[SCAN+rVV10] CoNiTa in Cmcm: V/N = 12.5 Å^3/atom
[GGA-PBEsol] Ba3LaAu4 in P4/mmm: V/N = 28.9 Å^3/atom
[PET-MAD-S 1.6 (machine-learned potential)] GaNi3 in I4/mmm, uniaxially strained by -1.5% along [110]: V/N = 11.0 Å^3/atom
[r²SCAN] Bi2SnZn in Pmmn, uniaxially strained by -1% along [001]: V/N = 27.4 Å^3/atom
[MACE-MPA-0+D3(BJ) (machine-learned potential)] ordered Ga0.625Al0.375Se0.875S0.125 in P3m1, external pressure of 2 GPa: V/N = 23.3 Å^3/atom
[r²SCAN] BiKNaRb in P63mc: V/N = 41.7 Å^3/atom
[r²SCAN] Ir3Mn4PtRh4Si4 in P-43m: V/N = 13.4 Å^3/atom
[r²SCAN] Fe6C3N2 in R-3m, at 2 GPa: V/N = 9.0 Å^3/atom